Calculations on SnO₂ (Pbca) with hybrid DFT (HSE06) yield a calculated E_g of 3.06 eV. As measured, SnO2 (tetragonal, P42/mnm) has a band gap of 3.6 eV.

With r2SCAN+rVV10, we obtain for MgCsSiTe₃ (C2/m) a calculated E_g of 2.21 eV.

With hybrid DFT (HSE06), we obtain for Y3Sc2Ga3O12 (Ia-3d) a calculated E_g of 5.51 eV.

Calculations on YNaTe₂ (R3̄m) with r2SCAN+rVV10 yield a calculated E_g of 1.49 eV.

With DFT (r2SCAN), we obtain for NiY₃Sb₃ (I4̄m2) a calculated E_g of 0.00 eV.

Calculations on BiGaO3 (P4mm) with hybrid DFT (HSE06) yield a calculated E_g of 2.96 eV.

With DFT (r2SCAN), we obtain for Cd₄Ag₁₅O₂₀ (R3c) a calculated E_g of 0.00 eV.

With HSE06+D3, we obtain for Na₄KCs₂SbTe₂ (I4/mmm) a calculated E_g of 2.00 eV.